DFT results

At the r2SCAN+rVV10//rev-vdW-DF2 level, N2H4/Ru(10-15) precovered with dmpd at a density of 1.2 nm⁻² (1.69 nm² cell, dmpd: 2,4-dimethylpentadienyl) (remark: the same calculation in rev-vdW-DF2 missed its lab check on clean surfaces) shows an adsorption energy E_ads (negative = bound) of -1.76 eV.
At the RPBE//rev-vdW-DF2 level, CH3Cl adsorbed on Al-terminated D023-ZrAl3(110) (remark: the same calculation in rev-vdW-DF2 missed its lab check) shows an adsorption energy E_ads (negative = bound) of 0.01 eV and a ΔE_form with CH4, HCl and H2 gases as the energy reference of 0.95 eV.
According to ωB97M-V//r2SCAN+rVV10, MeOH adsorbed on hydroxylated α-Al2O3(1-102), with 4.1 terminal OH and 4.1 bridging OH per nm² (coverage 0.82 per nm², intact) (remark: not checked against measurements) has an adsorption energy (negative if bound) of -1.82 eV.
According to r2SCAN+rVV10, Ru(EtCp)2 adsorbed on hydroxylated bixbyite In2O3(111), with 3.4 bridging OH per nm² (adsorbed without dissociation, 0.56/nm²) (remark: not checked against measurements) has an adsorption energy (negative if bound) of -1.23 eV.
At the r2SCAN+rVV10//rev-vdW-DF2 level, Cu(dmap)2 adsorbed on Al-terminated θ-CuAl2(001) precovered with 10.9 O per nm² (1.83 nm² cell, dmap: 1-dimethylamino-2-propoxide) (remark: the same calculation in rev-vdW-DF2 missed its lab check on clean surfaces; the surface itself rearranges; the layer rearranges into a higher form than its reference, and a lower one may exist; an adsorbed state may be short-lived; it may split as it lands; the layer has a lower arrangement that the search missed) shows an adsorption energy E_ads (negative = bound) of -3.88 eV.
At the RPBE//rev-vdW-DF2 level, MoCl4 adsorbed on Mo(110) with an Al precoverage of 14.3 nm⁻² (cell cross-section 1.12 nm^2) (remark: the same calculation in rev-vdW-DF2 missed its lab check on clean surfaces; it may split as it lands) shows an adsorption energy E_ads (negative = bound) of -1.97 eV.
At the RPBE//rev-vdW-DF2 level, CH3OH adsorbed on Rh(211) precovered with 1.7 hfac per nm² (1.78 nm² cell, hfac: hexafluoroacetylacetonate) (remark: the same calculation in rev-vdW-DF2 missed its lab check on clean surfaces; the layer has a lower arrangement that the search missed; the search may have missed a lower arrangement of the layer) shows an adsorption energy E_ads (negative = bound) of -0.47 eV.
At the rev-vdW-DF2//r2SCAN+rVV10 level, ZrCl4 adsorbed on GaN(10-10) with one OH on each top Ga and one H on each top N (adsorbed without dissociation, 1.01/nm²) (remark: not checked against measurements) shows an adsorption energy (negative if bound) of -2.11 eV.
At the vdW-DF2 level, SiMe4 adsorbed on bare Cu(100) (adsorbed without dissociation, 0.99/nm²) (remark: the same calculation in r2SCAN+rVV10 missed its lab check) shows an adsorption energy (negative if bound) of -0.36 eV.
At the rev-vdW-DF2 level, CH2CHCCH on Al-terminated NiAl(100) (remark: this method missed its lab check) shows an adsorption energy E_ads (negative = bound) of -3.82 eV and a formation energy relative to CH4(g) and H2(g) of 3.08 eV.
At the rev-vdW-DF2 level, CCTBA adsorbate on a pristine iridium(111) surface (adsorbed without dissociation, 0.63/nm²) (remark: the same calculation in r2SCAN+rVV10 missed its lab check; partly dissociated, with a bond stretched by over 18%; at best metastable, as a reacted form is lower in r2SCAN+rVV10) shows an adsorption energy (negative if bound) of -5.21 eV.
According to RPBE-D3//r2SCAN+rVV10, adsorbed N2H4 on clean InP(110) (adsorbed without dissociation, 0.68/nm²) (remark: the same calculation in r2SCAN+rVV10 missed its lab check) has an adsorption energy (negative if bound) of -1.12 eV.
According to rev-vdW-DF2//r2SCAN+rVV10, AlMeCl2 adsorbed on Si(111), with one H on each top Si atom (coverage 0.87 per nm², intact) (remark: not checked against measurements; counts from the monomer, though the vapour can be largely dimers) has an adsorption energy (negative if bound) of -0.53 eV.
At the rev-vdW-DF2 level, SiHCl3 on the Si-terminated (111) facet of TiSi2 (C54 structure) after preadsorption of 4.4 CH3CH(CH3)O per nm² (cell cross-section 1.36 nm^2) (remark: this method missed its lab check on clean surfaces; the surface itself rearranges; the layer rearranges into a lower form than its reference; the search may have missed a lower arrangement of the layer) shows an adsorption energy E_ads (negative = bound) of -0.29 eV.
According to rev-vdW-DF2, SiCl2 on the Si-terminated (110) surface of Mo3Si precovered with 14.8 F/nm² (cell cross-section 1.35 nm^2) (remark: this method missed its lab check on clean surfaces; the surface itself rearranges; the layer rearranges into a lower form than its reference; the layer has a lower arrangement that the search missed; may include a further rebuilding of the surface) has an adsorption energy E_ads (negative = bound) of -1.58 eV.
At the optB88-vdW//rev-vdW-DF2 level, CH3 adsorbed on Si-terminated MnP-type RhSi(011) (axes b < a < c) precovered with 8.8 CH3 per nm² (cell cross-section 1.58 nm^2) (remark: the same calculation in rev-vdW-DF2 missed its lab check on clean surfaces; the layer rearranges into a lower form than its reference; the search may have missed a lower arrangement of the layer) shows an adsorption energy E_ads (negative = bound) of -1.34 eV and an adsorption energy relative to that on the clean surface (positive = destabilized) of 1.29 eV.
At the HSE06-D3//r2SCAN+rVV10 level, EtSH adsorbed on β-Si3N4(0001) with 6.0 Cl and 6.0 NH per nm² (adsorbed without dissociation, 0.67/nm²) (remark: not checked against measurements) shows an adsorption energy (negative if bound) of -0.33 eV.
At the optB88-vdW//rev-vdW-DF2 level, Cl* on O-precovered, Si-terminated tetragonal WSi2(112) (12.9 O/nm²) (cell cross-section 1.24 nm^2) (remark: the same calculation in rev-vdW-DF2 missed its lab check on clean surfaces; the surface itself rearranges; may include a further rebuilding of the surface) shows an adsorption energy E_ads (negative = bound) of -3.75 eV and an adsorption energy relative to that on the clean surface (positive = destabilized) of 0.05 eV.
At the RPBE//rev-vdW-DF2 level, MoO2Br2 on silicon-terminated tetragonal MoSi2(112) with a pre-existing CH3 coverage of 6.5 per nm² (cell cross-section 1.24 nm^2) (remark: the same calculation in rev-vdW-DF2 missed its lab check on clean surfaces; the surface itself rearranges; the layer rearranges into a higher form than its reference, and a lower one may exist; it may split as it lands; the layer has a lower arrangement that the search missed; may include a further rebuilding of the surface) shows an adsorption energy E_ads (negative = bound) of 1.27 eV.
At the rev-vdW-DF2//r2SCAN+rVV10 level, HNMe2 adsorbed on α-quartz SiO2(10-10) with 7.6 vicinal silanols per nm² (adsorbed without dissociation, 0.76/nm²) (remark: the same calculation in r2SCAN+rVV10 missed its lab check; at best metastable, as a reacted form is lower in r2SCAN+rVV10) shows an adsorption energy (negative if bound) of -0.84 eV.
At the rev-vdW-DF2 level, CF4 on an otherwise clean Ti(0001) surface (adsorbed without dissociation, 0.84/nm²) (remark: the same calculation in r2SCAN+rVV10 missed its lab check; the program warned about an electronic state) shows an adsorption energy (negative if bound) of -0.12 eV.
At the rev-vdW-DF2 level, cyclo[C(CH2CH3)CH2CH2CH2CH]* on Al-terminated Ni2Al3(10-11) (remark: this method missed its lab check) shows an adsorption energy E_ads (negative = bound) of -1.57 eV and a formation energy relative to CH4(g) and H2(g) of 4.31 eV.